Calculated properties

Formula; Space group; System; Functional; Remark; Result
Sr2BiF2; #139; point defect v(Bi)⁰, 25-atom cell; r2SCAN meta-GGA; -; "mean radial displacement of the defect's first coordination shell (positive outward) -0.039 angstrom; largest displacement of a host atom 0.174 angstrom"
MgZn2SSe2; I-4m2; (100) surface, 9.9 Å film; HSE06 hybrid DFT; -; specific surface energy 0.42 J m⁻²
La3RhAl3Sn2; P31m; Sb substituting for Sn, 1 in 6; r²SCAN+SOC; -; DOS near EF (about ±0.4 eV) 0.451 states/eV per atom
β-SeO2; -; point defect Ag(Se) (site 2 of 2), 1 in 8; rVV10; doubtful; ΔE_sub 2.85 eV
NiAuSn6; #12; point defect Pb(Sn) (site 3 of 4), 1 in 24; r²SCAN+rVV10+SOC; doubtful; DOS near EF (about ±0.4 eV) 0.446 states/eV per atom
YH2Cl(11-20) surface; #191; 3.8 Å film; GGA-PBEsol; -; calculated min. direct gap 2.570 eV
WCrB(100) surface; #62; 8.8 Å film; GGA-PBEsol; -; WF 4.94 eV
Ba2InGa3O8; #166; -; DFT-LDA; doubtful: it includes the strain energy of another functional's geometry; mixing energy relative to BaIn2O4 and BaGa2O4 in the Fd-3m structure -2.862 meV/atom
tetragonal Pt3Al; #127; point defect Ru(Al), 1 in 8; r2SCAN meta-GGA; -; "DOS near EF (about ±0.4 eV) 0.611 states/eV per atom; spin polarization near EF 8.22 %; net μ_spin per cell 4.359 Bohr magnetons; highest spin moment of any atom 2.247 Bohr magnetons"
BaSnNb2O8(100) surface; #12; 9.0 Å film; r²SCAN+SOC; doubtful: it includes the strain energy of another functional's geometry; specific surface energy 1.67 J m⁻²
NbCr2Se6; #12; nanosheet, 1 layer; HISS; -; calculated VBM–CBM gap 0.00 eV
hexagonal KLiSO4; -; point defect Cl(O) (2-fold site), 1 in 24; vdW-DF-cx; -; "calculated largest eigenvalue gap in the neighborhood of the Fermi level 3.071 eV; calculated energy of the lowest unoccupied state relative to the highest occupied state 0.829 eV"
NbV2Ga2; #12; point defect Va(V)⁰, 30-atom cell, from the pure elements; GGA-PBEsol; -; E_form 2.46 eV
ZnIn2S4; -; nanosheet; r2SCAN meta-GGA; doubtful; ionisation energy 4.16 eV
W3Mo2S10; -; neutral W-on-Mo antisite (site 1 of 2) in a sheet, 30-atom cell; HSE12s; -; "calculated largest eigenvalue gap in the neighborhood of the Fermi level 2.180 eV; calculated energy of the lowest unoccupied state relative to the highest occupied state 2.180 eV"
Ti2TaMo2(0001) surface; #166; 9.2 Å film; DFT-LDA; -; DOS near EF (about ±0.2 eV) 1.250 states/eV per atom
Zr3AlC; Cmcm; Hf substituting for Zr (15-fold site), 1 in 18; r2SCAN meta-GGA; -; "lattice parameter a 3.406 angstrom; unit cell dimension b 11.66 angstrom; c 9.145 angstrom; doped-site bond distance d_avg, averaged over the 2 nearest neighbours 2.264 angstrom; per-atom volume change ΔV/V0 -0.310 %"
HfIrCoAl; #119; -; HSE06 hybrid DFT; -; calculated VBM–CBM gap 0.00 eV
In4SiCS2; I-42m; -; HSE06 hybrid DFT; -; ΘD (elastic) 299.8 K
Sc3BiS6(010) surface; #11; 3.8 Å film; GGA-PBEsol; -; ionisation energy 6.24 eV
Ba2Se3; Cmc21; (010) surface, 17.6 Å film; GGA-PBEsol; -; calculated min. direct gap 1.750 eV
Rb4IrO4; I4/m; (100) surface, 16.3 Å film; GGA-PBEsol; not the ground state; WF 1.57 eV
In5Sn2Bi4; P2/m; (001) surface, 11.0 Å film; HSE06 hybrid DFT; doubtful; DOS near EF (about ±0.2 eV) 0.394 states/eV per atom
Ta4V3; P6/mmm; neutral Ta vacancy (14-fold site), 28-atom cell; r2SCAN meta-GGA; -; "mean radial displacement of the defect's first coordination shell (positive outward) -0.016 angstrom; largest displacement of a host atom 0.389 angstrom"